crystal & symmetry & system & functional & remark & result \\
\hline
monoclinic HfO$_2$ & P2$_1$/c & N interstitial defect, charge state -1, at the O site coordinated by 3 Hf at 2.04–2.14 Å & r2SCAN meta-GGA & such values missed their lab check & O 1s XPS binding energy shift from the pristine host (initial-state approximation, one atom 1.5 Å away from the defect center) 1.39 eV; O 1s XPS binding energy shift from the pristine host (initial-state approximation, one atom 2.5 Å away from the defect center) -0.36 eV; O 1s BE shift vs. the defect-free crystal in the initial-state approximation (single atom 2.7 Å from the defect centre, 3rd highest in value of 3 environments at this distance) -0.34 eV; initial-state O 1s BE shift vs. pristine bulk (2-atom average, 2.7 Å from defect center, 2nd highest value of 3 site types there) -0.22 eV; initial-state O 1s ΔBE referenced to the defect-free host (1 atom, distance to defect center 2.7 Å, algebraic maximum over 3 nonequivalent sites at that distance) -0.13 eV; O 1s XPS binding energy shift from the pristine host (initial-state approximation, one atom 2.9 Å away from the defect center) -0.19 eV \\
ordered Hf$_{0.5}$Zr$_{0.5}$O$_2$ & Pc & O vacancy, ferroelectric orthorhombic phase with alternating (001) planes of Hf and Zr, q = +2, at the O site neighboring 2 Hf at 2.04–2.14 Å and 1 Zr at 2.17 Å & r2SCAN meta-GGA & such values missed their lab check & O 1s BE shift vs. defect-free bulk in the initial-state approximation (single atom 2.8 Å from the defect centre, higher-valued of 2 environments at this distance) 0.34 eV; initial-state O 1s BE shift vs. the perfect crystal (avg. of 2 atoms, 3.0 Å from defect center) 0.28 eV; O 1s XPS binding energy shift from the pristine host (initial-state approximation, one atom 3.1 Å away from the defect center) 0.28 eV; O 1s XPS binding energy shift from the pristine host (initial-state approximation, one atom 3.4 Å away from the defect center) 0.29 eV; oxygen 1s initial-state chemical shift in binding energy, referenced to the perfect lattice and averaged over the 2 atoms in the lower-valued of 2 distinct sets lying 4.3 Å from the centre of the defect 0.50 eV; O 1s BE shift vs. defect-free bulk in the initial-state approximation (single atom 4.3 Å from the defect centre, higher-valued of 2 environments at this distance) 0.64 eV \\
alpha-Al2O3 & R-3c & Pt on Al's site, charge -3 & r2SCAN meta-GGA & such values missed their lab check & initial-state O 1s core-level binding-energy shift relative to the perfect crystal (single atom 2.0 Å from the defect center, lower value of the 2 inequivalent sites at that distance) -1.47 eV; O 1s BE shift vs. defect-free bulk in the initial-state approximation (single atom 2.0 Å from the defect centre, higher-valued of 2 environments at this distance) -1.36 eV; O 1s XPS binding energy shift from the pristine host (initial-state approximation, one atom 2.4 Å away from the defect center) -2.16 eV; initial-state O 1s core-level binding-energy shift relative to the perfect crystal (single atom 2.7 Å from the defect center, lower value of the 2 inequivalent sites at that distance) -2.17 eV; O 1s BE shift vs. defect-free bulk in the initial-state approximation (single atom 2.7 Å from the defect centre, higher-valued of 2 environments at this distance) -1.43 eV; O 1s XPS binding energy shift from the pristine host (initial-state approximation, one atom 2.8 Å away from the defect center) -1.26 eV \\
quartz (SiO$_2$) & P3$_2$21 & complex of Hf incorporated on the Si sublattice and F incorporated on the O sublattice, q = +1 & r2SCAN meta-GGA & such values missed their lab check & O 1s BE shift vs. defect-free bulk in the initial-state approximation (single atom 4.2 Å from the defect centre, higher-valued of 2 environments at this distance) 0.56 eV; Si 2p XPS binding energy shift from the pristine host (initial-state approximation, one atom 4.5 Å away from the defect center) 1.71 eV; Si 2p XPS binding energy shift from the pristine host (initial-state approximation, one atom 4.6 Å away from the defect center) 1.20 eV; Si 2p XPS binding energy shift from the pristine host (initial-state approximation, one atom 4.7 Å away from the defect center) 1.21 eV; O 1s XPS binding energy shift from the pristine host (initial-state approximation, one atom 4.8 Å away from the defect center) 1.17 eV; O 1s XPS binding energy shift from the pristine host (initial-state approximation, one atom 6.0 Å away from the defect center) 1.31 eV \\